Relaxed structures from a DFT study of the recoil ejection of InF from the surface of a rearranged form of amorphous InGaZnO4 with OH, then modified (OH replaced by F: 3.4 per nm²)

They can include metastable forms, forms that only their symmetry keeps from distorting, and reference structures, such as a clean host or a free molecule. Many lattices were held, and may come from another functional. Learned potentials proposed many of the starting structures, and made any amorphous part.

A slab (4 F, 12 Ga, 10 H, 12 In, 51 O and 12 Zn atoms), relaxed in r2SCAN with the first 49 atoms held:
101
Lattice="10.829 0 0 0.3179 10.7511 0 0 0 25.8" pbc="T T F"
H 6.159 1.301 2.038
H 9.985 6.903 2
O 6.706 1.677 2.732
H 1.831 8.44 2.737
O 10.09 6.826 2.95
O 8.868 9.608 3.05
H 6.772 5.285 3.134
O 2.513 8.651 3.381
H 3.297 10.146 3.561
Zn 3.717 7.121 3.902
Zn 6.086 3.032 4.03
O 6.423 4.947 3.963
O 2.601 5.678 4.016
In 7.698 0.346 4.124
Zn 0.766 6.134 4.088
Ga 9.493 8.29 4.071
O 3.888 10.652 4.162
O 5.386 7.717 4.442
O 4.489 2.702 5.114
O 0.259 7.92 5.051
O 1.716 3.176 5.243
Zn 1.709 9.127 5.236
Ga 4.83 9.322 5.173
O 7.258 2.042 5.269
In 2.622 1.39 5.402
H 9.552 5.044 5.396
O 10.501 5.272 5.447
O 6.345 10.305 5.376
O 8.415 7.617 5.45
In 3.377 4.463 5.578
In 6.727 6.307 5.645
O 9.246 10.389 5.787
O 0.994 0.127 5.881
O 3.435 8.629 6.243
In 5.629 1.426 6.6
O 8.09 4.944 6.619
O 4.987 5.459 6.582
Ga 10.218 0.599 6.681
O 9.913 2.411 6.734
Zn 8.079 2.971 6.749
In 10.23 7.105 6.838
In 7.68 9.351 6.783
In 0.573 3.853 6.89
O 3.678 0.929 7.12
O 2.184 5.177 7.183
Zn 4.381 7.154 7.381
O 6.287 7.765 7.385
O 6.467 2.804 7.964
Zn 2.419 8.977 7.968
O 0.561 8.527 7.814
O 6.614 0.113 8.014
O 1.439 2.21 8.15
Zn 5.831 4.638 8.199
O 10.414 5.438 8.218
O 9.862 0.299 8.54
O 8.777 8.283 8.463
Ga 2.863 1.183 8.753
Ga 8.813 4.882 8.911
O 3.36 7.427 8.95
Ga 7.106 7.547 9.059
Ga 10.295 9.282 9.125
In 2.409 5.454 9.25
O 7.184 5.72 9.23
In 7.335 1.43 9.416
O 8.816 3.007 9.36
O 2.821 10.231 9.361
In 10.695 2.159 9.457
O 4.338 4.631 9.512
O 6.11 8.59 10.193
O 3.499 1.933 10.323
Zn 4.162 8.649 10.269
O 1.08 3.897 10.407
Ga 4.692 3.291 10.683
H 1.131 7.376 10.722
O 0.271 8.975 10.737
O 1.398 6.431 10.823
O 7.963 0.049 10.88
O 6.441 2.783 10.899
O 9.189 5.035 10.916
O 0.389 1.129 11.195
Zn 1.819 10.213 11.171
Ga 7.163 9.444 11.48
Ga 0.187 5.2 11.587
Ga 7.819 3.734 11.702
In 1.959 2.523 11.859
O 8.296 8.065 11.888
O 3.194 9.029 11.87
Zn 9.448 0.652 11.996
F 3.741 3.725 12.255
Ga 8.445 6.296 12.304
Zn 10.252 8.347 12.365
O 8.953 2.493 12.518
H 3.749 9.487 12.523
F 5.982 9.998 12.69
O 7.212 5.084 12.752
O 10.246 6.47 12.843
F 2.422 0.879 12.925
H 9.737 2.949 12.888
O 0.612 3.866 12.972
F 10.149 10.04 13.302
H 0.767 4.237 13.852
